First-principles data

When an O atom (bonded to 2 Ga and 1 Zn; 2.70 Å from the defect) at interstitial H (charge -1; as H on metal; nearest metals Ga at 1.6 Å, Zn at 2.0 Å, Zn at 2.4 Å, Ga at 3.1 Å and Zn at 3.1 Å) in amorphous InGaZnO4 quenched at 3 K/ps is calculated with LAK on r²SCAN geometries (remark: such values missed their lab check; a learned potential made the glass; usually not the lowest form at this charge), the ¹⁷O quadrupole coupling C_Q (eQV_zz/h) is 4.57 MHz.